crystal, method, remark, result
Si migration along the hcp Ru (11-21)[1-100] symmetric tilt GB, r2SCAN meta-GGA, this method missed its lab check, "total activation energy for diffusion along [1-100] 3.07 eV; total activation energy for diffusion along [11-2-6] 3.14 eV; activation energy in the easiest direction minus the bulk value -1.25 eV; Ea,gb(min) − Ea,bulk + ΔE_seg -2.00 eV"
grain boundary diffusion of C along the Σ5 (210)[001] symmetric tilt grain boundary in fcc Ir, r2SCAN meta-GGA, this method missed its lab check, "total activation energy for diffusion along [001] 0.81 eV; total activation energy for diffusion along [1-20] 1.39 eV; activation energy in the easiest direction minus the bulk value -0.73 eV; Ea,gb(min) − Ea,bulk + ΔE_seg -2.43 eV"
Si diffusion along the Σ7 (321)[-111] symmetric tilt grain boundary in bcc Mo, DFT (PBEsol), the same calculation in r2SCAN missed its lab check, "total activation energy for diffusion along [-111] 1.21 eV; total activation energy for diffusion along [1-45] 3.88 eV; activation energy in the easiest direction minus the bulk value -2.86 eV; Ea,gb(min) − Ea,bulk + ΔE_seg -3.79 eV"